First-principles data

With r²SCAN, we obtain for Ca3Y4S8 in R-3m a magnetization M of 0.00 Bohr magnetons per atom.

Calculations on interstitial H in Hf2Zr2O in P4/mmm with r²SCAN yield an E_bind (single H interstitial) of 0.63 eV, a partial atomic volume of a single added H atom of 0.9 Å3 and a H-induced change in net cell magnetic moment (one atom added) of 0.00 μ_B.

With r²SCAN, we obtain for the (001) surface of AlB4Cr3 in Pmmm a surface energy of 2.30 J m-2.

Calculations on c-zirconium(IV) nitride with r²SCAN yield a magnetization M of 0.00 Bohr magnetons per atom.

Calculations on InMg2O6Ta in R3 with r²SCAN yield a magnetization M of 0.00 Bohr magnetons per atom.

With r²SCAN, we obtain for enargite-type copper selenophosphate a magnetization M of 0.00 Bohr magnetons per atom.

Calculations on Ru on In's site in ZnInGeAs3 in Cm with a hydrogen-like model (on r²SCAN+rVV10's band mass) (remark: a hydrogen-like estimate) yield a donor ionisation energy EC − ED calculated with HSE06 of 0.00 eV and a HSE06 energy separation between the deepest defect level and the nearest band edge of 0.00 eV.

Calculations on the (211) surface of Hf4NiSi in P4/mcc with r²SCAN yield a r2SCAN energy change on adsorption of H2O without dissociation of -1.17 eV.

With the study of a defect in HSE06 (with r²SCAN+rVV10's lattice and size correction), we obtain for interstitial nickel (Ni_i) in Ag2GeSSe2 in Cmc21 a donor ionisation energy EC − ED calculated with HSE06 of 0.32 eV and a HSE06 energy separation between the deepest defect level and the nearest band edge of 0.32 eV.

Calculations on Ba3MgO8Pb2 in Pm with r²SCAN yield a magnetization M of 0.00 Bohr magnetons per atom.

With r²SCAN+U with 3.5 eV on Fe, we obtain for Fe2WO6 in Pbcn (element: O, u: Fe 3.5) an energy to create one oxygen vacancy on a crystal facet of 2.26 eV.

Calculations on chalcopyrite BeP2Si with r²SCAN yield a mass per unit volume of 2.46 g/cc, a ΔE vs. competing phases of -153 meV atom⁻¹ and a cohesive energy Ec of 4.26 eV/atom.

With r²SCAN, we obtain for CuLuSn in P63mc a bulk elastic modulus of 89 GPa.

With r²SCAN+U, we obtain for Ca3Co16O32V in P1 a mass per unit volume of 4.67 g/cc and a ΔE vs. competing phases of 126 meV atom⁻¹.

With r²SCAN+rVV10, we obtain for Hf3OZn3 in Fd-3m a magnetization M of 0.03 Bohr magnetons per atom.

Calculations on Tl2O3 in P21/m with r²SCAN yield a formation energy from the elements of -0.69 eV/atom. Experimentally, Tl2O3 (Ia-3) has a formation enthalpy of -93.3 kcal/mol (298 K).